Task: estimate the r²SCAN-L result for the (101) surface of Pd3Al (space group I4/mcm) (6.7 Å film).
Answer: density of states within about 0.2 eV of the Fermi energy 0.391 states/eV per atom

Q: What does AM05 give for neutral V_{O} (site 3 of 3) in Y2ZrO5 (space group #15) (32-atom cell, from the pure elements) (remark: doubtful: it includes the strain energy of another functional's geometry)?
A: The E_form is 6.83 eV.

Task: estimate the DFT-r2SCAN result for Fe_{Ni} in NiCo2S4 (space group #141) (1 in 4).
Answer: substitutional energy 0.90 eV

Q: What does MACE-MPA-0 (machine-learned potential) give for Mn substituting for Fe in Ru4FeAl3 (space group P4/mmm) (1 in 4)?
A: The substitutional energy is -0.40 eV.

Task: estimate the DFT-PBEsol result for a (10-10) film of Mg2Ir3Sb (about 8 Å thick (on the ordered crystal's own axes), with In for the outermost Mg).
Answer: work function φ 4.55 eV

Experiment gives bulk MoAs2 (C2/m) a band gap of 0 eV (a metal, no gap).
Task: estimate the DFT-HSE06 result for the (110) surface of MoAs2 (space group #12) (12.1 Å film).
Answer: computed VBM–CBM gap 0.00 eV

Q: What does DFT-HSE06 give for W_{Cu} in stannite-type Cu2CdSnSe4 (1 in 8) (remark: doubtful: it includes the strain energy of another functional's geometry)?
A: The substitutional energy is 4.21 eV.

Task: estimate the PBEsol+U result for Ta2VO6 (space group #162) (remark: doubtful).
Answer: hole effective mass (harmonic mean over directions) 3.645 mₑ